Formula	Symmetry	Theory	Result
Y2Ni12As7	P-6	r2SCAN	formation energy -0.6 eV per atom
Ti4SiN2	Cmcm	r2SCAN	width of the hyperbolic range of photon energy 0.00 eV; chroma C* 8; lightness L* 77; redness a* 1; yellowness b* 8; least plasma energy over polarisations 2.06 eV